GGA-PBE run on alpha-PbO2-type titanium dioxide finished: formation energy = -3.03 eV per atom; vs expt.: TiO2 (phase not stated): formation enthalpy -944.7 kJ/mol (298 K)
GGA-PBE run on La₂O₂Bi₂Se₃S, 2D form (remark: doubtful) finished: ionization energy = 5.06 eV
DFT-LDA run on CdSiNCl (#156) finished: density of states within about 0.2 eV of the Fermi level = 0.288 states/eV per atom
GGA-PBEsol run on La₂CoSnO₆ (#123), at 3 GPa (remark: doubtful) finished: largest spin moment on one atom = 0.532 μB
MACE-MPA-0 (machine-learned potential) run on TaSi4C5 (P3m1) finished: bulk modulus = 205 GPa
AM05 run on ordered GaSe₀.₅S₀.₅, 2D form (remark: doubtful) finished: ionization energy = 5.76 eV
GGA-PBE run on Y₂AlCoO₆ (#187) (remark: not the ground state) finished: density of states within about 0.2 eV of the Fermi level = 0.384 states/eV per atom, spin polarisation near the Fermi level = -84.33 %, largest spin moment on one atom = 1.598 μB
TPSS run on Cs₃SbAsBr₉ (#156), in the Cs₃SbAsI₉ lattice finished: hole mass (harmonic mean over directions) = 2.880 m_e
HSE06@PBE run on ZnCdAl4O8 (F-43m) finished: computed smallest direct gap = 4.949 eV
PET-OMat-S (machine-learned potential) run on hcp nickel, +3% equibiaxial strain in (0001), other strain components zero finished: energy relative to the unstrained cell = 26.40 meV/atom, mean in-plane stress, positive in tension = 11.97 GPa
DFT-LDA run on Sn₂NF₄Cl (#47) finished: formation energy = -1.25 eV per atom
PBE+rVV10L run on NbRu (Cmmm) (remark: doubtful: it includes the strain energy of another functional's geometry) finished: energy relative to the P4/mmm structure = 121.4 meV/atom